- diamond cubic Si, complex of gold at a substitutional site and interstitial vanadium, charge-state-specific ground-state geometry: DD-r²SCAN (remark: the spin is unsure) transition level above valence band (+1/0) 0.28 eV, pressure coefficient of the transition level's height above the valence band (+1/0) -5 meV/GPa, pressure coefficient of the transition level's depth below the conduction band (+1/0) -12 meV/GPa
- Al7BN8 (Cm), Sr on B's site, an ordered alloy: HSE06 (remark: a charge may not be stable; the host's gap may be too narrow; not checked against measurements) transition level above valence band (+1/0) 0.59 eV, transition level below conduction band (+1/0) 4.45 eV, transition level above valence band (0/-1) 0.64 eV, transition level below conduction band (0/-1) 4.41 eV
- sinoite (N2OSi2), Al_Si–V_N center, charge-state-specific ground-state geometry: r²SCAN (remark: the pair may not be bound; its two charges lie on unlike sites or axes; not checked against measurements) transition level above valence band (-1/-2) 4.15 eV, pressure coefficient of the transition level's height above the valence band (-1/-2) 37 meV/GPa, pressure coefficient of the transition level's depth below the conduction band (-1/-2) 30 meV/GPa
- trigonal Te (P3121), interstitial K: HSE06 + a hydrogenic model with r²SCAN's band mass (remark: an unsure finite-size correction; a lower state may be missing; spin-orbit coupling matters here, and is left out; this method missed its lab check) transition level above valence band (+1/0) 0.61 eV, transition level below conduction band (+1/0) 0.00 eV